Computed values

titanium zinc germanide Ti2ZnGe3, (110) film, about 8 Å thick (on the ordered crystal's own axes), with Zr for the outermost Ti; GGA-PBEsol; density of states within about 0.2 eV of the Fermi energy 0.522 states/eV per atom
(11-20)-oriented trigonal Co-Cu-In compound CoCuIn3 surface (P3m1), 4.4 Å film; HSE (remark: doubtful); density of states within about 0.2 eV of the Fermi energy 0.432 states/eV per atom
Sr3Mg2Au3Sn (Amm2); GGA-PBEsol; heat of formation -0.64 eV per atom
cubic calcium polonide (Fm-3m); WC; calculated band-gap energy 1.33 eV